Co substituting for Al at the coincidence interface of NiAl(110) with O-terminated α-quartz SiO2(0001), one solute atom per 1.74 nm², matched at 15:8 surface cells, rotated by 30°, SiO2 strained by 2.9% and 0.8% by r2SCAN (remark: not checked against measurements; an idealized interface, with no sites tried inside the SiO2; the partner has distorted; the conductor would break within itself first; the fracture surfaces are metastable; the bare oxygen-rich face may have a lower form) → free-surface segregation energy from a substitutional site in bulk NiAl (negative if bound), solute on the NiAl fracture surface -0.60 eV